Calculated properties

## YGe3 in Cmcm, +2% uniaxial strain along [010]
DFT (r2SCAN) results
volume: 20.9 Å³ per atom